## wurtzite GaN [P63mc], Fe on Ga's site next to Sc on Ga's site, charge +1, spin 2, about C1 symmetry, nucleus: Fe with 4 N at 1.87 to 1.94 Å, part of the defect and with the most spin
r2SCAN on HSE06 geometries results
remark: transition-metal guests' couplings missed their lab check; the orbital term is left out, and may be large
isotropic ⁵⁷Fe hyperfine coupling a: -10.4 MHz
axial ⁵⁷Fe hyperfine coupling b (A∥ = a + 2b): 2.32 MHz